Computed values

compound, space group, method, mean atomic volume [Å3/atom]
Zr5Co, P4/mmm, EAM (force field), 20.7